AlB3As4(11-20) surface [R3m], 7.0 Å film by r2SCAN meta-GGA -> ionization potential 5.34 eV
LuFrSe2(11-20) surface [R-3m], 10.3 Å film by r2SCAN+rVV10 -> ionization potential 4.15 eV
Zn2HfO4 [Pbam], (010) surface, 9.6 Å film by DFT-LDA -> ionization potential 6.27 eV
CdTe(001) surface [Pnma], 15.3 Å film by DFT-LDA -> ionization potential 5.42 eV; vs experimental value: CdTe (F-43m): ionisation energy = 5.9 eV (photoemission threshold)
SnCaO3, thin (110)-oriented layer, about 12 Å thick (on the ordered crystal's own axes), with Sr for the outermost Ca by PBEsol+D3(BJ) (remark: doubtful: the cells may differ in a second way, such as a distortion that only some of them made, so their differences needn't come from the stated change) -> ionization potential 5.01 eV
ZnGeO3 [Pnma], (100) surface, 5.1 Å film by r2SCAN meta-GGA -> ionization potential 6.61 eV
GaBr2, thin (001)-oriented layer, about 10 Å thick by rev-vdW-DF2 -> ionization potential 6.86 eV
USeO5 [P21/m], two-dimensional structure, 2 layers by r2SCAN+D3(BJ) -> ionization potential 7.35 eV
Sr2RuH6 [Fm-3m], (110) surface, 8.0 Å film by TM -> ionization potential 3.88 eV
Bi2PdCs2(010) surface [Cmcm], 15.1 Å film by r2SCAN+D3(BJ) -> ionization potential 2.38 eV
IrAsTe(001) surface [P21/c], 15.5 Å film by DFT-LDA -> ionization potential 5.10 eV
CdRb2Cl2Br2(001) surface [I4/mmm], 8.4 Å film by r2SCAN+D4 -> ionization potential 6.22 eV